Calculated properties

formula	case	method	remark	result
cleavage of the SiH(OH)-Si backbond by HF2⁻ in water on an edge of the H-capped Si10 cage model of Si(100)	3 further explicit waters, etchant at 1 mol/L, associative path	LC-ωPBE-D3(BJ)/SMD//B3LYP-D4	this method missed its lab check; the vibrations don't confirm a saddle	free energy of the second transition state (Si–Si bond breaking) with respect to the isolated reactants at 25 °C 82.2 kJ mol⁻¹
the aqueous cleavage of the Si-Si bond of SiHF-Si on an edge of a ten-atom cage cut from silicon and capped with H, as on a (100) face (a cluster model of silicon) by F⁻	3 further explicit waters, etchant at 1 mol/L, associative path	r2SCAN-D4/SMD//B3LYP-D4	this method missed its lab check; no saddle was found, so a constrained structure stands in for it	free energy of the second transition state (Si–Si bond breaking) with respect to the isolated reactants at 25 °C 47.9 kJ mol⁻¹
the aqueous cleavage of the Si-Ge bond of SiH2(GeH3)-GeH3 (a cluster model of SiGe) by H3PO4	3 further explicit waters, etchant at 1 mol/L, direct path with no adduct	PBE0-D3(BJ)/SMD//B3LYP-D4	this method missed its lab check; in ωB97M-V/SMD it lies below a neighboring minimum, so is no barrier from that side	TS2 free energy referenced to the free reactants (H-transfer step, T = 25 °C) 99.0 kJ mol⁻¹
H3PO4-mediated hydrolytic Ge–Ge scission of GeH2(GeH3)-GeH3, a cluster model for germanium, in water	3 further explicit waters, etchant at 1 mol/L, direct path with no adduct	ωB97M-V/SMD//B3LYP-D4	this method missed its lab check; in ωB97M-V/SMD it lies below a neighboring minimum, so is no barrier from that side	TS2 free energy referenced to the free reactants (H-transfer step, T = 25 °C) 157.7 kJ mol⁻¹
H3PO4-mediated Si–N bond hydrolysis in Si(OH)3–N(CH3)2 (SiCN cluster model) in water	3 further explicit waters, etchant at 1 mol/L, associative path	PBE0-D3(BJ)/SMD//B3LYP-D4	this method missed its lab check; in ωB97M-V/SMD it lies below a neighboring minimum, so is no barrier from that side	TS2 free energy referenced to the free reactants (H-transfer step, T = 25 °C) -16.8 kJ mol⁻¹
aqueous cleavage of the Sn-O bond of Sn(CH3)(OH)2-OSn(OH)2CH3 (a cluster model of a tin-oxo resist) by H2PO4⁻	3 further explicit waters, etchant at 1 mol/L, a path on which the metal first binds the new group	LC-ωPBE-D3(BJ)/SMD//B3LYP-D4	this method missed its lab check; in ωB97M-V/SMD it lies below a neighboring minimum, so is no barrier from that side; includes the metal's uptake of water; the metal may hold too few waters; forms with a further bridge, which can be much lower, were left out	TS2 free energy referenced to the free reactants (H-transfer step, T = 25 °C) -39.4 kJ mol⁻¹
aqueous-phase Ge–Cl hydrolysis of Ge(OH)3-Cl by H2O	3 further explicit waters, in pure water, associative path	ωB97M-V/SMD//B3LYP-D4	this method missed its lab check; in ωB97M-V/SMD it lies below a neighboring minimum, so is no barrier from that side	TS2 free energy referenced to the free reactants (H-transfer step, T = 25 °C) 17.1 kJ mol⁻¹
the aqueous cleavage of the Ge-H bond of GeH(SiH3)(OH)-H (a cluster model of SiGe) by OH⁻	3 further explicit waters, etchant at 1 mol/L, associative path	PBE0-D3(BJ)/SMD//B3LYP-D4	this method missed its lab check; no saddle was found, so a constrained structure stands in for it	G_rel(TS2) at 25 °C (Ge–H bond rupture, isolated reactants = 0) 100.9 kJ mol⁻¹
aqueous cleavage of the Si-O bond of SiF3-OSO2OH (a cluster model of SiO2 in sulfuric acid) by HF with H3O⁺	3 further explicit waters, etchant at 1 mol/L, its parts already together, associative path	ωB97M-V/C-PCM//B3LYP-D4	this method missed its lab check; in ωB97M-V/SMD it lies below a neighboring minimum, so is no barrier from that side	G_rel(TS2) at 25 °C (Si–O bond rupture, isolated reactants = 0) -3.7 kJ mol⁻¹
Si–Br bond cleavage by F⁻ in Si(SiH3)3–Br (a cluster model of halogen-etched silicon) in aqueous solution	3 further explicit waters, etchant at 1 mol/L, associative path	ωB97M-V/C-PCM//B3LYP-D4	this method missed its lab check; no saddle was found, so a constrained structure stands in for it	G_rel(TS2) at 25 °C (Si–Br bond rupture, isolated reactants = 0) -21.7 kJ mol⁻¹
the aqueous cleavage of the Si-O bond of Si(NH2)2(OH)-OSiH3 (a cluster model of silicon oxynitride) by acid hydrolysis with H3O⁺	3 further explicit waters, etchant at 1 mol/L, associative path	PBE0-D3(BJ)/SMD//B3LYP-D4	this method missed its lab check; in ωB97M-V/SMD it lies below a neighboring minimum, so is no barrier from that side	TS2 free energy referenced to the free reactants (H-transfer step, T = 25 °C) -13.4 kJ mol⁻¹
the aqueous cleavage of the Si-O bond of Si(OSiH3)F2-OSiH3 (a cluster model of SiO2) by water (helped by H3PO4)	3 further explicit waters, etchant at 1 mol/L, associative path	ωB97M-V/C-PCM//B3LYP-D4	this method missed its lab check; in ωB97M-V/SMD it lies below a neighboring minimum, so is no barrier from that side	TS2 free energy referenced to the free reactants (H-transfer step, T = 25 °C) 53.1 kJ mol⁻¹; Gibbs free energy of TS3 (H transfer) relative to the separated reactants at 25 °C 45.4 kJ mol⁻¹; fourth transition-state free energy with respect to infinitely separated reactants (silicon–oxygen bond cleavage, 25 °C) 59.0 kJ mol⁻¹
Si–O scission by H3PO4(aq) in the Si(OH)3-OAs(OH)2 cluster representing As-doped oxide	3 further explicit waters, etchant at 1 mol/L, associative path	PBE0-D3(BJ)/SMD//B3LYP-D4	this method missed its lab check; in ωB97M-V/SMD it lies below a neighboring minimum, so is no barrier from that side	TS2 free energy referenced to the free reactants (H-transfer step, T = 25 °C) 50.7 kJ mol⁻¹
the aqueous cleavage of the Si-O bond of Si(OH)2-O in the ring Si(OH)2O(SiH2O)3 (a cluster model of SiO2) by water	3 further explicit waters, in pure water, associative path	ωB97M-V/SMD//B3LYP-D4	this method missed its lab check; in ωB97M-V/SMD it lies below a neighboring minimum, so is no barrier from that side	Gibbs energy ΔG at 25 °C of transition state 2 (2 hydrogen transfers) referenced to infinitely separated reactants 83.4 kJ mol⁻¹; Gibbs free energy of TS3 (Si-O bond cleavage and H transfer) relative to the separated reactants at 25 °C 86.1 kJ mol⁻¹
oxidative attack of Br2 on the Ge–S bond of the GeH2(OH)–SGeH3 cluster model of GeS2 in water	3 further explicit waters, etchant at 1 mol/L, multistep oxidation	LC-ωPBE-D3(BJ)/SMD//B3LYP-D4	this method missed its lab check; the vibrations don't confirm a saddle	Gibbs energy of the second transition state relative to the separated reactants (Ge-O forms and Ge-S breaks, 25 °C) 38.9 kJ/mol
Si–Cl bond cleavage by F⁻ in Si(SiH3)3–Cl (a cluster model of halogen-etched silicon) in aqueous solution	3 further explicit waters, etchant at 1 mol/L, associative path	PBE0-D3(BJ)/SMD//B3LYP-D4	this method missed its lab check; no saddle was found, so a constrained structure stands in for it	G_rel(TS2) at 25 °C (Si–Cl bond rupture, isolated reactants = 0) 36.6 kJ mol⁻¹
HF attack on a B(OH)2-OB(OH)2 cluster representing B2O3 with B–O bond rupture in aqueous medium	3 further explicit waters, etchant at 1 mol/L, associative path	r2SCAN-D4/SMD//B3LYP-D4	this method missed its lab check; in ωB97M-V/SMD it lies below a neighboring minimum, so is no barrier from that side	TS2 free energy referenced to the free reactants (H-transfer step, T = 25 °C) 19.5 kJ mol⁻¹
the aqueous cleavage of the Si-O bond of Si(OSiH3)3-OH (a cluster model of SiO2) by F⁻ with NH4⁺	3 further explicit waters, etchant at 1 mol/L, its parts already together, associative path	LC-ωPBE-D3(BJ)/SMD//B3LYP-D4	this method missed its lab check; in ωB97M-V/SMD it lies below a neighboring minimum, so is no barrier from that side; a structure keeps a stray imaginary mode	TS2 free energy referenced to the free reactants (H-transfer step, T = 25 °C) 47.8 kJ mol⁻¹
wet-etch step in which aqueous H3PO4 breaks the Ge-O bond of GeH2(GeH3)-OH (a cluster representing germanium)	3 further explicit waters, etchant at 1 mol/L, associative path	r2SCAN-D4/SMD//B3LYP-D4	this method missed its lab check; no saddle was found, so a constrained structure stands in for it	G_rel(TS2) at 25 °C (Ge–O bond rupture, isolated reactants = 0) 18.9 kJ mol⁻¹
the aqueous cleavage of the Si-N bond of Si(NH2)3-N(SiH3)2 (a cluster model of silicon nitride) by HF with H3O⁺	3 further explicit waters, etchant at 1 mol/L, its parts already together, associative path	LC-ωPBE-D3(BJ)/SMD//B3LYP-D4	this method missed its lab check; in ωB97M-V/SMD it lies below a neighboring minimum, so is no barrier from that side	Gibbs energy ΔG at 25 °C of transition state 2 (2 hydrogen transfers) referenced to infinitely separated reactants -49.6 kJ mol⁻¹; Gibbs free energy of TS3 (H transfer) relative to the separated reactants at 25 °C -94.2 kJ mol⁻¹
reaction Si(OH)3-OSiH3 + CH3COOH (aq, Si-O cleavage, SiO2 cluster model)	3 further explicit waters, etchant at 1 mol/L, associative path	PBE0-D3(BJ)/SMD//B3LYP-D4	this method missed its lab check; in ωB97M-V/SMD it lies below a neighboring minimum, so is no barrier from that side	ΔG_TS2 (Si-O breaking + H transfer, T = 25 °C, relative to the free reactants) 79.9 kJ mol⁻¹
HF attack on a Si(OSiH3)2(OH)-OSiH3 cluster representing SiO2 with Si–O bond rupture in aqueous medium	3 further explicit waters, etchant at 1 mol/L, associative path	ωB97M-V/C-PCM//B3LYP-D4	this method missed its lab check; in ωB97M-V/SMD it lies below a neighboring minimum, so is no barrier from that side	TS2 free energy referenced to the free reactants (H-transfer step, T = 25 °C) 51.7 kJ mol⁻¹; relative Gibbs energy of TS3 (Si-O scission, 25 °C, separated reactants = 0) 42.6 kJ mol⁻¹
the aqueous cleavage of the Ga-O bond of Ga(OH)2(H2O)-OSn(OH)3 (a cluster model of an oxide of In, Ga, Zn or Sn, such as IGZO or ITO) by H3PO4	3 further explicit waters, etchant at 1 mol/L, a path on which the metal first binds the new group	ωB97M-V/SMD//B3LYP-D4	this method missed its lab check; no saddle was found, so a constrained structure stands in for it; includes the metal's uptake of water; the metal may hold too few waters; forms with a further bridge, which can be much lower, were left out	G_rel(TS2) at 25 °C (Ga–O bond rupture, isolated reactants = 0) -50.0 kJ mol⁻¹
the aqueous cleavage of the Si-O bond of SiF2-O in the ring SiF2O(SiH2O)2 (a cluster model of strained SiO2) by water (helped by H3PO4)	3 further explicit waters, etchant at 1 mol/L, associative path	ωB97M-V/SMD//B3LYP-D4	this method missed its lab check; in ωB97M-V/SMD it lies below a neighboring minimum, so is no barrier from that side	TS2 free energy referenced to the free reactants (H-transfer step, T = 25 °C) 33.5 kJ mol⁻¹; Gibbs free energy of TS3 (Si-O bond cleavage and H transfer) relative to the separated reactants at 25 °C 35.9 kJ mol⁻¹